DFT results

At the r2SCAN on HSE06 geometries level, Ir_{i} in alpha-quartz silica in P3221, #154 (charge 0, spin 1/2, about C1 symmetry, nucleus: Si with 4 O at 1.61 to 1.63 Å, 2.67 Å from the atom with the most spin) shows a spin-up minus spin-down electron count in the atom's Voronoi cell of 0.000 electrons.

At the rev-vdW-DF2 + harmonic transition-state theory level, B diffusion into the stepped Ru(10-15) surface (1.0 B atoms/nm², from its most stable site on the surface to that up to 2.15 Å deep) (remark: not checked against measurements; the highest saddle may be that of a move along the surface; the saddle leads to a state with a displaced host atom) shows a log₁₀ rate constant (s⁻¹) at 200 °C of -6.0, a log₁₀ rate constant (s⁻¹) at 300 °C of -2.7 and a log₁₀ rate constant (s⁻¹) at 400 °C of -0.3.

At the PBE0-D3(BJ)//ωB97X-D3(BJ) level, the gas-phase dissociative electron attachment e⁻ + CoCp(CO)(NMe3) → CoCp(CO)⁻ + NMe3 (remark: not checked against measurements; a ground state's spin is unsure) shows a thermodynamic energy threshold E_thr at 0 K of -0.21 eV.

According to HSE06-D3//r2SCAN+rVV10, Ta(NtBu)(NEt2)3 adsorbed on bare In0.5Ga0.5As(110) (coverage 0.51 per nm², intact) (remark: the same calculation in r2SCAN+rVV10 missed its lab check; the alloy is an ordered stand-in) has a binding energy to the surface (negative if bound) of -1.82 eV.

At the RPBE level, vacant O site near the boundary between Al2O3 and Al0.25Ga0.75N(0001) (1.1 Å into the amorphous Al2O3 from interface 1, the Ga face, (0001), of Al0.25Ga0.75N against Al2O3, total charge 0, reaction: the O vacancy + H2 → 2 H on its cations) (remark: one path at one site in one model; the start was held apart, and is no minimum; not checked against measurements) shows an E_IS − E(site⁰) − E(H2, gas) of 1.53 eV.

According to r2SCAN+rVV10, supported Pd_3 cluster on bare β-phase Si3N4(0001) (lowest form found, unreacted with the surface) (remark: this method missed its lab check; the surface is metastable, as it has a lower form) has an energy gain per atom on clustering of isolated adatoms (positive if clustering is favorable) of 0.08 eV, a binding energy of one atom to the rest of the adsorbed cluster, relative to an isolated adatom (positive if bound) of 0.14 eV and an E_bind per atom, free-atom reference (positive = stable) of 4.41 eV.

According to r2SCAN-D4//ωB97X-D3(BJ), the gas-phase ion-pair formation e⁻ + Mg(EtCp)F → Mg(EtCp)⁺ + F⁻ + e⁻ (remark: not checked against measurements) has a thermodynamic energy threshold E_thr at 0 K of 9.15 eV.

According to PBEsol on HSE06 geometries, the S_{O}-Sc_{Hf} associate in monoclinic hafnia (charge 0, spin 1/2, on the O site with 3 Hf at a mean 2.08 Å, about C1 symmetry, nucleus: O with 4 Hf at 2.15 to 2.26 Å, 2.84 Å from the atom with the most spin) (remark: this charge is never the stable one) has an isotropic hyperfine parameter a for ¹⁷O of -13.2 MHz, an A_dip(¹⁷O) (A∥ = A_iso + 2A_dip) of -7.66 MHz, a nuclear quadrupole coupling constant of ¹⁷O of -0.57 MHz and a spin-up minus spin-down electron count in the atom's Voronoi cell of 0.053 electrons.